Task: estimate the DFT-r2SCAN result for monoclinic Rb3PaO4 (rubidium protactinium oxide) [P2/c].
Answer: splitting of the top two valence bands 0.00 eV

Task: estimate the r2SCAN+rVV10 result for rhombohedral Cd4TeS3 [R3m].
Answer: splitting of the top two valence bands 0.00 eV

Q: What does r2SCAN+rVV10 give for trigonal Ba6N3H2Cl [P-3m1]?
A: The splitting of the top two valence bands is 0.01 eV.

Q: What does DFT-r2SCAN give for Al2SnO(BO3)2 [R32]?
A: The splitting of the top two valence bands is 0.78 eV.

Q: What does DFT-r2SCAN give for tetragonal zinc indium sulfide [I-42m]?
A: The splitting of the top two valence bands is 0.00 eV.

Q: What does DFT-r2SCAN give for tetragonal thorium oxyselenide [P4/nmm]?
A: The splitting of the top two valence bands is 0.00 eV.

Q: What does r2SCAN+rVV10 give for rhombohedral TlSmS2 (thallium samarium sulfide) [R-3m]?
A: The splitting of the top two valence bands is 1.07 eV.

Q: What does r2SCAN+rVV10 give for Rb2PtCl6 [Fm-3m]?
A: The splitting of the top two valence bands is 0.00 eV.

Task: estimate the DFT-r2SCAN result for monoclinic RbDy(CO3)2 [C2/c].
Answer: splitting of the top two valence bands 0.22 eV

Task: estimate the r2SCAN+rVV10 result for monoclinic KLaSiSe4 [P2_1].
Answer: splitting of the top two valence bands 0.14 eV

Q: What does DFT-r2SCAN give for Bi2PoO4Se [P4/mmm]?
A: The splitting of the top two valence bands is 0.16 eV.

Q: What does r2SCAN+rVV10 give for trigonal InSiSe3 [P-31m]?
A: The splitting of the top two valence bands is 0.00 eV.

Q: What does DFT-r2SCAN give for La3Al5O12 garnet?
A: The splitting of the top two valence bands is 0.14 eV.

Q: What does r2SCAN+rVV10 give for triclinic BaBS3 [P1]?
A: The splitting of the top two valence bands is 0.83 eV.

Task: estimate the r2SCAN+rVV10 result for triclinic C10H9N3O4 [P-1].
Answer: splitting of the top two valence bands 0.00 eV

Q: What does DFT-r2SCAN give for monoclinic Cs3KCd2Sn2 intermetallic [Pm]?
A: The splitting of the top two valence bands is 0.23 eV.